## clean (100)-oriented TiN surface, N atom (in C6H18HfN3; bonded to 2 C and Hf, and to Ti of the surface; one of 2 alike) of the adsorbed product of the step Hf(NMe2)4 → Hf(NMe2)3* + NMe2*, adsorbed at a surface density of 0.86 × 10¹⁴ per cm²
PBEsol ΔSCF on r2SCAN+rVV10 geometries results
remark: its lab check passed, but had no case like this; the program warned about the relaxation's electronic state; the product may have lower forms; the hole is probably overscreened in this small cell
N 1s core-electron binding energy (CEBE) from EF on a scale anchored to one measured line: 399.37 eV
N 1s relative binding energy (substrate line set to zero): 1.94 eV

## alpha-alumina, cobalt interstitial, overall spin moment 3 μB when the defect charge is +2, 2 μB when it is +1
HSE06 results
remark: such energies were too low in their lab check
vertical photoluminescence energy for electron capture at charge +2: 3.29 eV
vertical defect-to-conduction-band transition energy, initial charge +1: 5.78 eV
classical (Franck-Condon) emission energy for radiative hole capture at charge +1: 2.33 eV
vertical valence-band-to-defect transition energy, initial charge +2: 4.83 eV

## Rh (Fm-3m), free-standing 1.14 nm thick (100) film, 6 atomic layers, with 6.9 H atoms/nm² adsorbed in an ordered layer on the top face
r²SCAN results
geometry-optimised interlayer separation (layers 1 and 2 from the top): 1.838 Å
geometry-optimised interlayer separation (layers 2 and 3 from the top): 1.902 Å
geometry-optimised interlayer separation (layers 3 and 4 from the top): 1.916 Å

## wurtzite AlN (P63mc), Be on Al's site next to a vacancy of Al, net spin 0 μB at charge -2 and 1 μB at charge -3
r²SCAN results
remark: the spin is unsure; may be a broken-symmetry spin state; the pair isn't bound at some charges; the carrier moves to other atoms on the way, and a lower barrier may exist; such barriers missed their lab check, and real ones can be far lower
activation barrier for capture of a hole at charge -3, Marcus model: 1.35 eV

## a-Al2O3/(-201) β-Ga2O3 heterostructure, Al atom (bonded to 3 O at 1.79 to 1.86 Å and 1 Al at 2.63 Å; 1.6 Å from the defect's centre; 4.7 Å into the amorphous Al2O3 from the interface) at an O vacancy (charge 0; 5.4 Å into the amorphous Al2O3 from the interface) in a stack
HSE06 results
remark: one small model of the interface; the glass has partly ordered
IAO atomic charge of aluminum in the electronic ground state: 0.88 e

## gaseous Ni(MeCp), name: (methylcyclopentadienyl)nickel
PBE0-D3(BJ)//ωB97X-D3(BJ) results
ionisation energy (vertical): 6.51 eV

## wurtzite GaN co-doped with Ca (8.33% of cation sites) and Ti (8.33% of cation sites), fully relaxed Ga40Ca4Ti4N48 supercell, one special quasi-random structure
r²SCAN results
remark: not checked against measurements
static dielectric tensor component ε11 = ε22 at constant strain (3 ∥ c): 10.76
static k value along c at fixed strain: 13.14

## WAl5 (P6322), (10-12) surface, outer planes as cut: Al2/AlW/Al2/Al2 at depths of 0.0/0.5/1.0/1.5 Å
RPBE//rev-vdW-DF2 results
remark: not checked against measurements
γ_surf (at mid-range chemical potentials): 1.84 J m⁻²